Computed values

formula & case & theory & remark & result \\
\hline
amorphous HfO2 and amorphous SiO2 between TiN(001) electrodes with 1.7 more O per nm² & O vacancy (4.5 Å into the amorphous HfO2 from the electrode's outer plane; nearest its centre are Hf at 2.0 Å, Hf at 2.1 Å and Hf at 2.1 Å) in a stack & PBEsol on r2SCAN geometries & atoms' shifts narrowly missed their lab check; one small model of the interface; a lower structure may be missing & defect-induced initial-state O 1s core-level shift for one atom 2.8 Å from the defect center 0.06 eV; change in O 1s binding energy on introducing the defect (initial-state model, single atom, lower in value of 2 kinds of site 2.9 Å from the defect centre) 0.04 eV; defect-induced O 1s core-level binding energy shift (initial-state approximation, single atom at 2.9 Å from the defect centre, higher-valued of 2 groups there) 0.10 eV; defect-induced initial-state O 1s core-level shift for one atom 3.0 Å from the defect center 0.01 eV; defect-induced initial-state O 1s core-level shift for one atom 3.1 Å from the defect center 0.02 eV; defect-induced initial-state O 1s core-level shift for one atom 3.2 Å from the defect center -0.04 eV \\
amorphous InGaZnO4 (cooled at 270 K/ps) & O atom (bonded to 2 In and 1 Ga; 2.73 Å from the defect) at an O vacancy (charge +2; the missing O was bonded to 1 In and 2 Ga; nearest metals Ga at 1.6 Å, Ga at 2.1 Å, In at 2.3 Å, In at 3.3 Å and Zn at 3.6 Å) & r²SCAN & not checked against measurements; a learned potential made the glass; includes a lasting rearrangement of the glass; without the cell's charged background, about 0.2 eV higher per unit of positive charge; with the core hole its sign may differ & initial-state ΔBE(O 1s) vs. the O mean in the defect-free film -0.23 eV; initial-state O 1s core-level binding energy shift relative to the same atom in the defect-free structure 0.03 eV \\
Si₄O₅N₂ on (001) silicon & Si atom (bonded to 1 O at 1.62 Å and 3 N at 1.69 to 1.71 Å; 1.0 Å into the amorphous Si4O5N2 from the interface) in a stack & PBEsol ΔSCF on HSE06 geometries & atoms' shifts narrowly missed their lab check; one small model of the interface; the frozen core made Si's shifts 12% too large in test molecules; includes this model's interface dipole & Si 2p BE shift (reference: mean Si⁰ peak position inside the Si layer) 2.13 eV; initial-state contribution to the Si 2p core-level shift relative to the mean line inside the Si 0.74 eV; final-state contribution to the Si 2p core-level shift relative to the mean line inside the silicon 1.39 eV \\
SiFCH₃(ads) → CH₃(ads) + SiF(ads) on hexagonal MoSi₂(101̄1) (Si termination) & - & rev-vdW-DF2 & this method missed its lab check & Ea from the adsorbed reactant 1.11 eV \\
wurtzite-structure (B4) CoO(0001) with 5.7 bridging OH per nm², standing in for the native oxide of cobalt & tetraisopropoxohafnium adsorbed, surface cell area 1.40 nm² & transition-state theory on optB88-vdW//r2SCAN+rVV10 & not checked against measurements; includes a rearrangement of the surface; this method nearly closes the oxide's gap & Arrhenius activation energy Ea,des for desorption of the intact molecule, T = 250 °C 2.84 eV; log10(k_des/s⁻¹) for molecular desorption at 150 °C -11.6; log10(k_des/s⁻¹) for molecular desorption at 250 °C -5.1; log10(k_des/s⁻¹) for molecular desorption at 350 °C -0.7; log10(k_des/s⁻¹) for molecular desorption at 450 °C 2.4 \\
gaseous Si2H3 & name: disilenyl radical & B2GP-PLYP-D3(BJ)//ωB97X-D3(BJ) & not checked against measurements & first vertical ionization energy 8.42 eV; electron affinity at the fixed neutral geometry 2.07 eV; E(neutral) − E(anion) at the anion's equilibrium geometry 2.20 eV \\
wurtzite AlN with Gd on 33.3% of the cation sites & (0001) film at 0% biaxial strain, one quasi-random Al32Gd16N48 cell & r2SCAN+rVV10 & not checked against measurements & vL along c at constant D 6.94 km s⁻¹ \\
amorphous ternary oxide containing indium and zinc in a mole ratio of 1 to 3 & In atom (neighbours O at 2.09, 2.10, 2.16, 2.17 and 2.18 Å; H at 2.03 Å; nearest metal Zn at 2.99 Å; 2.03 Å from the defect) at an O vacancy holding two H (charge +1; as two H on metals; the missing O was bonded to 2 In and 2 Zn; nearest metals Zn at 1.8 Å, Zn at 2.4 Å, In at 2.5 Å, In at 2.6 Å and Zn at 2.7 Å) & LAK on r2SCAN geometries & a learned potential made the glass; the structure isn't a minimum in HSE06; this form is never the stable one in HSE06 & spin-up minus spin-down s-electron count in the atomic PAW sphere -0.003 electrons; p-orbital spin population in the atom's PAW sphere 0.008 electrons; atomic d spin population ρd within the PAW radius 0.016 electrons \\